Calculated properties

According to PBE0-D3(BJ)//ωB97X-D3(BJ), the gas-phase dissociative electron attachment e⁻ + ScCp2H → ScCpH⁻ + Cp (remark: not checked against measurements; a ground state's spin is unsure) has a minimum energy thermochemically required for the reaction at 0 K of 3.92 eV.
At the B2GP-PLYP-D3(BJ)//ωB97X-D3(BJ) level, the gas-phase ion-pair formation e⁻ + ZrH(vinyl)3 → Zr(vinyl)3⁺ (rearranged) + H⁻ + e⁻ (remark: not checked against measurements) shows a minimum energy thermochemically required for the reaction at 0 K of 8.18 eV.
At the CCSD(T)//ωB97X-D3(BJ) level, the gas-phase ion-pair formation e⁻ + SnCl3(NHMe) → SnCl3⁻ + NHMe⁺ (rearranged) + e⁻ (remark: not checked against measurements) shows a minimum energy thermochemically required for the reaction at 0 K of 4.68 eV.
At the B2GP-PLYP-D3(BJ)//ωB97X-D3(BJ) level, the ion-pair process e⁻ + Cr(C2H4)(CO)4 → [Cr(C2H4)(CO)3]⁻ + [CO]⁺ + e⁻ (gas phase) (remark: not checked against measurements; the double hybrid and the other functionals disagree; spin-contaminated) shows a minimum energy thermochemically required for the reaction at 0 K of 15.20 eV.